Computed values

We ran rev-vdW-DF2//r2SCAN+rVV10 on the ligand transfer F* + BF2Cl → Cl* + BF3, which hands Cl to a top Hf atom (originally bonded to 6 F) on HfF4(100) facet (cell area 1.52 nm²) (remark: not checked against measurements) and found that its most strongly bound state energy found, relative to the isolated reactants is -0.84 eV and its ΔE_reaction, most strongly bound state found to noninteracting products is 0.50 eV.
We ran rev-vdW-DF2//r2SCAN+rVV10 on the ligand transfer F* + SiCl3(CH3) → Cl* + SiFCl2(CH3), which hands Cl to a top Zn atom (originally bonded to 4 F and 1 O) on fluorinated hexagonal wurtzite (P6_3mc) ZnO(10-10) with 11.9 F/nm² (cell area 1.34 nm²) (remark: not checked against measurements; the surface is metastable, as it has a lower form) and found that its most strongly bound state energy found, relative to the isolated reactants is -1.43 eV and its ΔE_reaction, most strongly bound state found to noninteracting products is 0.43 eV.